Calculated properties

compound, symmetry, case, method, mean nearest-neighbour distance [Å], Ru-site bond length averaged over the 6 nearest neighbours [Å]
hafnium ruthenium vanadium nitride Hf₂Ru₂VN₅, No. 139, on the lattice of Hf2Ti2VN5, PBEsol, 2.087, 2.172